rutile-phase GeO2 (space group P42/mnm) with 4.17% of the Ge atoms replaced by Mo (1.5×10²¹ cm⁻³), periodic charge-neutral doping, pristine r2SCAN lattice constants, SOC not included; LAK on r2SCAN geometries (remark: not checked against measurements); mean position of the second-lowest minority-spin-channel Mo-d state in the conduction band with respect to the valence-band top: 4.43 eV; bottom of the second-lowest minority-channel Mo d state in the conduction band, referenced to the valence band top: 4.31 eV; top of the second-lowest minority-spin Mo d level in the conduction band above the valence band edge: 4.56 eV; filling of the second minority-spin Mo d level counted up from the lowest, in the conduction band: 0.0 %; Mo-projected weight of the second-lowest minority-spin Mo d level in the conduction band: 70 %